{"compound": "amorphous In-Zn oxide (In:Zn = 2:1)", "system": "O atom (bonded to 2 In and 2 Zn at 2.02 to 2.22 Å), defect-free, quenched sample 7", "method": "DFT (r2SCAN)", "remark": "such values missed their lab check; a learned potential made the glass", "quadrupole coupling C_Q of ¹⁷O [MHz]": 2.47, "field-gradient asymmetry η": 0.25}
{"compound": "amorphous In-Ga oxide (In:Ga = 1:2)", "system": "O atom (bonded to 3 Ga; to 1 In and 2 Ga without the defect; 3.50 Å from the defect) at an O vacancy holding two H (charge +2; as one H on metal and a hydroxyl; the missing O was bonded to 2 In and 1 Ga; nearest metals Ga at 1.9 Å, In at 2.3 Å, In at 2.4 Å, In at 3.4 Å and Ga at 3.5 Å)", "method": "DFT (r2SCAN)", "remark": "such values missed their lab check; a learned potential made the glass; includes a lasting rearrangement of the glass", "quadrupole coupling C_Q of ¹⁷O [MHz]": 4.73, "field-gradient asymmetry η": 0.76}
{"compound": "In-Zn-O in the amorphous phase (In:Zn at. ratio 1:2)", "system": "O atom (bonded to 2 In and 2 Zn at 1.95 to 2.21 Å), defect-free, quenched sample 3", "method": "HSE06 on r2SCAN geometries", "remark": "such values missed their lab check; a learned potential made the glass", "quadrupole coupling C_Q of ¹⁷O [MHz]": -1.41}
{"compound": "In-Ga-O in the amorphous phase (In:Ga at. ratio 2:1)", "system": "O atom (bonded to 2 In and 1 Ga; 3.82 Å from the defect) at an O vacancy holding two H (charge +2; as one H on metal and a hydroxyl; the missing O was bonded to 2 In and 2 Ga; nearest metals Ga at 1.8 Å, Ga at 1.9 Å, In at 2.7 Å, In at 3.2 Å and Ga at 3.5 Å)", "method": "DFT (r2SCAN)", "remark": "such values missed their lab check; a learned potential made the glass; includes a lasting rearrangement of the glass", "quadrupole coupling C_Q of ¹⁷O [MHz]": 3.56, "field-gradient asymmetry η": 0.53}
{"compound": "amorphous phase of In-Ga-Zn-O with 1:4:1 cation stoichiometry", "system": "O atom (bonded to 3 Ga; 2.68 Å from the defect) at an O vacancy (charge 0; the missing O was bonded to 2 Ga and 1 Zn; nearest metals Ga at 1.5 Å, Ga at 1.6 Å, Zn at 2.7 Å, Ga at 3.0 Å and Ga at 3.5 Å)", "method": "LAK on r2SCAN geometries", "remark": "such values missed their lab check; a learned potential made the glass", "quadrupole coupling C_Q of ¹⁷O [MHz]": 5.07}
{"compound": "Ga-Zn-O in the amorphous phase (Ga:Zn at. ratio 2:1)", "system": "O atom (bonded to 2 Ga and 2 Zn; 3.06 Å from the defect) at interstitial H (charge -1; as H on metal; nearest metals Zn at 1.6 Å, Zn at 1.7 Å, Zn at 2.8 Å, Ga at 3.0 Å and Zn at 3.1 Å)", "method": "LAK on r2SCAN geometries", "remark": "such values missed their lab check; a learned potential made the glass; usually not the lowest form at this charge", "quadrupole coupling C_Q of ¹⁷O [MHz]": -1.41}
{"compound": "Ga-Zn-O in the amorphous phase (Ga:Zn at. ratio 1:1)", "system": "O atom (bonded to 1 Ga and 2 Zn at 1.82 to 1.91 Å) (the higher in coupling of 2 such), defect-free, quenched sample 7", "method": "DFT (r2SCAN)", "remark": "such values missed their lab check; a learned potential made the glass", "quadrupole coupling C_Q of ¹⁷O [MHz]": 3.80, "field-gradient asymmetry η": 0.75}
{"compound": "amorphous Ga-Zn oxide (Ga:Zn = 5:1)", "system": "O atom (bonded to 2 Ga and 1 Zn; 3.46 Å from the defect) at an O vacancy (charge 0; the missing O was bonded to 3 Ga; nearest metals Ga at 1.5 Å, Ga at 1.8 Å, Ga at 2.4 Å, Zn at 3.2 Å and Ga at 3.5 Å)", "method": "LAK on r2SCAN geometries", "remark": "such values missed their lab check; a learned potential made the glass", "quadrupole coupling C_Q of ¹⁷O [MHz]": 5.42}
{"compound": "amorphous Ga2O3 (a-Ga2O3)", "system": "O atom (bonded to 3 Ga; 2.97 Å from the defect) at an O vacancy (charge 0; the missing O was bonded to 3 Ga; nearest metals Ga at 1.6 Å, Ga at 1.6 Å, Ga at 2.7 Å, Ga at 3.1 Å and Ga at 3.6 Å)", "method": "HSE06 on r2SCAN geometries", "remark": "such values missed their lab check; a learned potential made the glass", "quadrupole coupling C_Q of ¹⁷O [MHz]": 5.33}
{"compound": "amorphous In-Ga-Zn oxide (In:Ga:Zn = 2:1:3)", "system": "O atom (bonded to 1 In and 3 Zn; to 1 In and 4 Zn without the defect; 3.96 Å from the defect) at an O vacancy (charge +2; the missing O was bonded to 1 Ga and 3 Zn; nearest metals Zn at 2.2 Å, Ga at 2.2 Å, Zn at 2.2 Å, Zn at 2.6 Å and Ga at 3.2 Å)", "method": "LAK on r2SCAN geometries", "remark": "such values missed their lab check; a learned potential made the glass; includes a lasting rearrangement of the glass", "quadrupole coupling C_Q of ¹⁷O [MHz]": 1.74}
{"compound": "amorphous phase of In-Ga-Zn-O with 3:2:1 cation stoichiometry", "system": "O atom (bonded to 2 In, 1 Ga and 1 Zn; to 2 In and 1 Ga without the defect; 2.81 Å from the defect) at an O vacancy with one H 6.8 Å away (charge +1; as H on metal; the missing O was bonded to 2 In, 1 Ga and 1 Zn; the metals nearest to the vacant site are Zn at 1.9 Å, In at 1.9 Å, Ga at 2.3 Å, In at 2.5 Å and In at 3.4 Å)", "method": "DFT (r2SCAN)", "remark": "such values missed their lab check; a learned potential made the glass; includes a lasting rearrangement of the glass", "quadrupole coupling C_Q of ¹⁷O [MHz]": -2.92, "field-gradient asymmetry η": 0.84}
{"compound": "amorphous In-Ga oxide (In:Ga = 1:1)", "system": "O atom (bonded to 3 In and 1 Ga; 2.71 Å from the defect) at interstitial H (charge +1; as a hydroxyl; nearest metals Ga at 2.3 Å, Ga at 2.5 Å, In at 2.7 Å, In at 2.8 Å and Ga at 3.3 Å)", "method": "DFT (r2SCAN)", "remark": "such values missed their lab check; a learned potential made the glass; includes a lasting rearrangement of the glass", "quadrupole coupling C_Q of ¹⁷O [MHz]": 1.79, "field-gradient asymmetry η": 0.66}